The (110) surface of rutile (TiO2) (d_slab = 9.7 Å) was studied in GGA-PBEsol, where its E_vac − E_CBM equals 6.04 eV. When TiO2 (rutile, P42/mnm) is measured, the electron affinity is 4 eV.